- gaseous InMe(NCO), name: (isocyanato)(methyl)indium: binary-encounter-Bethe (BEB) theory on Hartree-Fock orbitals with an ωB97M-V threshold (remark: this method missed its lab check) maximum total electron-impact ionization cross section 11.0 Å²
- a-InGaZnO (In:Ga:Zn = 2:1:2), Zn atom (bonded to 4 O; 4.00 Å from the defect) at interstitial H (charge -1; as H on metal; nearest metals Zn at 1.6 Å, In at 1.9 Å, Ga at 3.4 Å, Zn at 3.5 Å and Zn at 3.5 Å): r2SCAN (remark: such values missed their lab check; a learned potential made the glass; usually not the lowest form at this charge) ⁶⁷Zn NQCC (C_Q) -17.1 MHz, quadrupolar asymmetry 0.81
- Zr(CH3)* → Zr(CH2)* + H* step on Al-terminated D0₂₃-ZrAl3(110): RPBE//rev-vdW-DF2 (remark: this method puts whole depositions too far uphill) reaction energy E_rxn, non-interacting separate adsorbates 0.48 eV
- polar Pca2₁ ZrO2 containing Er on 6.25% of cation sites together with compensating O-site vacancies on 1.56% of O sites, in-plane lattice fixed to the polar phase's (111) plane at 0% biaxial strain, most stable orientation of this phase, one Zr30Er2O63 special quasirandom structure: LDA (remark: not checked against measurements) energy difference from the polar Pca2_1 film, E − E_film(Pca2_1) 0.0 meV per formula unit
- Re-doped HfS2 (P3̅m1), 2.08% Re_Hf, 3.1×10²⁰ cm⁻³, bulk layered material, ordered neutral dopants, lattice constants fixed at pristine r2SCAN+rVV10 values, SOC neglected: LAK on r2SCAN+rVV10 geometries (remark: not checked against measurements) zone-folding-corrected conduction-band group velocity relative to the undoped band's, at the Fermi level that one electron per dopant would give 0.95, conduction-band unfolding weight at the nominal Fermi energy for one electron per impurity 73 %, contribution of rhenium orbitals to the conduction band at the hypothetical Fermi surface for one electron per dopant 13 %, fraction of the conduction band on the replaced host atom prior to doping, at the filling level for one electron per dopant 1.7 %
- chlorine incorporated in place of oxygen in an amorphous oxide of In, Ga and Zn in the atomic ratio 5:1:6, O site, d(O–Zn) = 1.94, 1.97, 2.03 Å and d(O–In) = 2.10 Å in the defect-free cell: DD-PBE0 (remark: a learned potential made the glass; not checked against measurements; one site in one model; includes a lasting rearrangement of the glass) energy of the oxygen vacancy filling reaction with half a molecule of Cl2 (defect charge 0 unfilled and +1 filled, Fermi level at the conduction band minimum, negative if favoured) -1.90 eV, energy of the oxygen vacancy filling reaction with half a molecule of Cl2 (defect charge +2 unfilled and +1 filled, Fermi level at the conduction band minimum, negative if favoured) -1.90 eV
- a-InGaZnO (In:Ga:Zn = 2:1:1), Zn atom (bonded to 4 O; 3.49 Å from the defect) at an O vacancy holding one H (charge -1; as H on metal; the missing O was bonded to 1 In and 2 Ga; nearest metals Ga at 1.9 Å, Ga at 2.0 Å, In at 2.3 Å, In at 3.0 Å and Zn at 3.5 Å): r2SCAN (remark: such values missed their lab check; a learned potential made the glass; it may ionize in a larger cell; metals trap two of the electrons, and in HSE06 such forms are almost never as stable as charge +1) ⁶⁷Zn NQCC (C_Q) 35.3 MHz, quadrupolar asymmetry 0.72
- amorphous In-Ga oxide (In:Ga = 1:2), In atom (bonded to 6 O at 2.12 to 2.25 Å), defect-free, quenched sample 4: r2SCAN (remark: such values missed their lab check, which had only other elements; a learned potential made the glass) ¹¹⁵In quadrupolar coupling constant C_Q 109 MHz, quadrupolar asymmetry 0.58
- Ia-3 phase of In2O3 with molybdenum incorporated at 3.12% of its indium sites (9.5×10²⁰ dopants per cm³), neutral dopant in a periodic supercell, site coordinated by 6 O, undoped r2SCAN lattice parameters, site symmetry -3, without SOC: LAK on r2SCAN geometries (remark: the same calculation in HSE06 missed its lab check; another form is close in energy, and other methods may prefer it; dopant states pin the Fermi level, so the carrier count is an estimate) optical bandgap increase with E_F raised rigidly in the undoped host bands to give the same electron count 0.358 eV, Drude effective mass of the dopant-free host with as many conduction electrons, modelled with rigid bands 0.267 m_0, unscreened free-carrier plasma energy from rigid filling of the undoped host's conduction bands to the same electron concentration 0.770 eV
- Si vacancy near the SiO2/relaxed Si0.75Ge0.25(001) interface, 3.8 Å into Si0.75Ge0.25 from interface 1, local environment 1 Ge + 3 Si: HSE06 (remark: one site in one model; the defect moves or rebonds away from this site; this method missed its lab check) a_iso (29Si, atom with the most spin, q = -1) -564.7 MHz
- zinc-blende CdS (F-43m), Pd on Cd's site: HSE06 emission FWHM at room temperature for hole capture in charge state -1 0.29 eV
- Ga2O3 with an amorphous structure, Ga atom (neighbours O at 1.86, 1.86 and 1.87 Å; H at 1.56 Å; nearest metal Ga at 2.96 Å; 1.56 Å from the defect) at an O vacancy holding one H (charge +1; as H on metal; the missing O was bonded to 3 Ga; nearest metals Ga at 1.9 Å, Ga at 2.2 Å, Ga at 2.2 Å, Ga at 3.2 Å and Ga at 3.4 Å): LAK ΔSCF on r2SCAN geometries (remark: not checked against measurements; a learned potential made the glass; without the cell's charged background, about 0.2 eV higher per unit of positive charge) gallium 2p core-level binding energy minus its mean value in the film without defects 0.09 eV